aqueous [Cd(C2H3N3)(H2O)5]²⁺ ion, octahedral, singlet, ligand bound by 1 ring N, protonated at ring N; ligand, in any protonation state: 1,2,4-triazole by ωB97M-V/SMD//B3LYP-D4 with no outer waters -> Wiberg bond order from Cd to the ligand's ring N 0.17, lowest Wiberg bond order from Cd to water 0.09, highest Wiberg bond order from Cd to water 0.11